Computed values

With PBEsol ΔSCF on r2SCAN+rVV10 geometries, we obtain for a C atom (in C2H5; bonded to 2 H and C, and to Ga of the surface) of reacted GaEt3 (split into C4H10Ga (on As) and C2H5 (on Ga)) on clean GaAs(110) (areal coverage of 0.74 per square nanometer) (remark: not checked against measurements; other products may be lower) a core-level C 1s binding-energy shift relative to C bonded to 2 H, C and Ga in gaseous GaEt3 of -1.40 eV.
Calculations on polar orthorhombic (Pca21) HfO2 with Sr on 6.25% of the cation sites and compensating vacancies on 3.12% of the O sites (coherent with the (001) plane of the polar phase at +2% biaxial strain, in its own most stable orientation, one SQS supercell (Hf30Sr2O62)) with r2SCAN+rVV10 yield an effective coordination number of strontium of 6.1, a mean bond length of strontium atoms of 2.459 Å, an effective coordination number of hafnium of 6.4, a mean bond length of hafnium atoms of 2.129 Å, an effective coordination number of oxygen of 3.2 and a mean bond length of oxygen atoms of 2.132 Å.
With DD-PBE0 on HSE06 geometries, we obtain for the Sn–Lu complex (SnHf–LuHf) in monoclinic hafnium oxide in P2_1/c (charge 0, spin 1/2, about C1 symmetry, nucleus: O with 3 Hf at 2.05 to 2.13 Å, 2.76 Å from the atom with the most spin) (remark: the sign means little, as η is near 1) a quadrupolar coupling constant χ of oxygen-17 of -0.62 MHz.
Calculations on cubic SrTiO3 (Pm-3m) with Cl on 2.08% of the O sites (1.0×10²¹ cm⁻³) (periodic array of neutral dopants, at the undoped r2SCAN lattice, no spin-orbit coupling) with TASK on r2SCAN geometries (remark: the same calculation in HSE06 missed its lab check; forms that distort the whole host were lower) yield a rigid-band electron optical effective mass of the undoped host at equal carrier density of 0.761 m_e and a bare plasma energy for the same number of electrons in the rigid bands of the undoped host of 1.38 eV.
Calculations on Sb-site Se (SeSb) in aluminum antimonide (AlSb) with HSE06 (remark: this method missed its lab check) yield a highest stable defect charge state of 1 e and a lowest thermodynamically stable charge state of 0.00 e.
With PBEsol on r2SCAN geometries, we obtain for one impact of a neutral 50 eV Ar atom on restructured bare β-Si3N4(0001) surface (impact at θi = 55°, aimed 0.82 Å off N lying 0.5 Å below the top and 1.53 Å off Si lying 1.9 Å below the top, slab held at 0 K, at the moment of strongest force on the projectile) (remark: not checked against measurements; one trajectory, not a mean) a potential energy change ΔE_pot from the resting slab and far-off projectile of 25.18 eV.
Calculations on Nb migration by the vacancy mechanism in ZrC in Fm-3m (on Zr's site, paired with a vacancy of Zr) with RPBE on r2SCAN geometries (remark: not checked against measurements) yield an impurity–vacancy binding energy (positive if attractive) of 0.26 eV.
With PBEsol ΔSCF on r2SCAN+rVV10 geometries, we obtain for an O atom (in C4H10GaO3; bonded to C and O) of the adsorbed product of the step O-GaEt2* + O3 → O-GaEt(CH2CH2-OOOH)* (earlier: GaEt3 binds at O-H and loses Et as C2H6) on α-cristobalite SiO2(101) with 4.9 single silanols per nm² (coverage 0.61 per nm²) (remark: its lab check passed, but had no case like this; the product may have lower forms; less sure, as electrons probably drifted into a level that the hole pulls down) an O 1s binding energy (referenced to the vacuum level of the adsorbate-free surface, calibrated to one measured line) of 538.79 eV and an O 1s relative binding energy (substrate line set to zero) of 0.84 eV.
With HSE06 on r2SCAN geometries, we obtain for an In atom (bonded to 6 O; 2.82 Å from the defect) at interstitial H (charge -1; as H on metal; nearest metals In at 1.7 Å, Ga at 2.6 Å, In at 2.8 Å, In at 3.0 Å and In at 3.4 Å) in amorphous indium gallium oxide with an atomic In:Ga ratio of 2:1 (remark: such values missed their lab check, which had only other elements; a learned potential made the glass; usually not the lowest form at this charge; includes a lasting rearrangement of the glass) a ¹¹⁵In quadrupolar coupling constant C_Q of -189 MHz.
With r2SCAN+rVV10, we obtain for a bilayer of GaSe-type GaInS2 (S-Ga-In-S from the bottom) on SnSe2 in AbC AbbA stacking (stacking notation starts at the bottom, capitals mark anions, common in-plane lattice imposed on the layers) (remark: not checked against measurements) an Ev relative to the top-surface vacuum level (maximum at k = 0.24 × ΓM from Γ) of -6.519 eV, a VBM weight on layer 1 from the bottom of 100 %, a VBM weight on layer 2 from the bottom of 0.00 %, a vacuum-aligned CBM at M (top-side vacuum reference) of -5.475 eV, a share of the CBM partial charge density in layer 1 from the bottom of 96 % and a share of the CBM partial charge density in layer 2 from the bottom of 4 %.
With optB88-vdW//rev-vdW-DF2, we obtain for AlCl2I* → AlClI* + Cl* on the Al-terminated D0₂₃ ZrAl3(110) surface (remark: the same calculation in rev-vdW-DF2 missed its lab check) a forward activation barrier from the adsorbed reactant of 0.09 eV and a transition-state energy relative to the gas-phase reactant of -2.23 eV.
Calculations on a Ga atom (bonded to 5 O at 1.85 to 2.05 Å) in amorphous phase of In-Ga-Zn-O with 1:3:6 cation stoichiometry (defect-free, melt-quenched sample 5) with LAK on r2SCAN geometries (remark: such values missed their lab check; a learned potential made the glass) yield a ⁷¹Ga QCC (C_Q) of -10.6 MHz.
With r2SCAN, we obtain for an O atom (bonded to 4 Zn; 2.98 Å from the defect) at interstitial H (charge +1; as a hydroxyl; nearest metals Zn at 2.2 Å, Zn at 2.4 Å, Zn at 2.4 Å, Zn at 2.7 Å and In at 2.7 Å) in amorphous indium zinc oxide with an atomic In:Zn ratio of 1:5 (remark: such values missed their lab check; a learned potential made the glass; includes a lasting rearrangement of the glass; the sign means little, as η is near 1) a C_Q(¹⁷O) of -1.30 MHz and an EFG tensor asymmetry of 0.97.
With r2SCAN+rVV10, we obtain for (EtCp)2Ru adsorbed on clean Al(111) (coverage 0.91 × 10¹⁴ cm⁻², molecular state) a ΔWF on adsorption of -0.36 eV.
Calculations on a 2-atom Mo cluster on bare IrO2(110) (lowest form found, unreacted with the surface) with r2SCAN+rVV10 (remark: this method missed its lab check; may include a change of the surface itself; rests on an intact structure that is metastable against reacting with the surface; the thin slab distorts) yield a −E_form per atom of the adsorbed cluster, relative to isolated adatoms (positive = stable) of 0.38 eV, a ΔE for detaching one adatom to infinite separation on the surface of 0.75 eV, an energy per atom relative to the bulk metal of 0.54 eV and an average binding energy per atom of the supported cluster, free-atom reference (positive = bound) of 5.45 eV.
Calculations on an N atom (in C8H26N4Sn; bonded to H, 2 C and Sn; donating an H bond to O; N-C 1.47 Å, N-Sn 2.44 Å) of reacted Sn(NMe2)4 (turned into C8H26N4Sn (with H2 from the slab, on Ge)) on Si0.5Ge0.5(100) slab with one Si-bound OH and one Ge-bound H per dimer, alternating between the two sides of the row (areal coverage of 0.82 per square nanometer) with r2SCAN ΔSCF on r2SCAN+rVV10 geometries (remark: not checked against measurements; one random arrangement of the alloy; other products may be lower) yield a ΔBE(N 1s) relative to N bound to 2 C and Sn in TDMASn vapor of 0.96 eV, a ΔBE_initial(N 1s) vs. N bonded to 2 C and Sn in Sn(NMe2)4(g) of 1.94 eV and a final-state component of the N 1s XPS shift relative to N with 2 C and Sn neighbors in gaseous tetrakis(dimethylamido)tin of -0.98 eV.